DFT results

Compound & Case & Theory & Remark & Core-level F 1s binding-energy shift (relative to F bonded to C in gaseous C4F6, a weighted mean over 6 such atoms, after adding the adsorbate-free surface's work function) [eV] \\
\hline
distorted cubic TaN(100) without adsorbates & F atom (in C4F2; bonded to C; one of 2 alike) of reacted hexafluorobutadiene (split into C4F2 (on N and Ta) and 4 × F (on Ta)), coverage 0.65 per nm² & RPBE ΔSCF on r2SCAN+rVV10 geometries & not checked against measurements; the thin slab distorts; the surface is metastable, as it has a lower form; the slab is probably too thin, so it may be 0.4 eV off; other products may be lower & -4.42 \\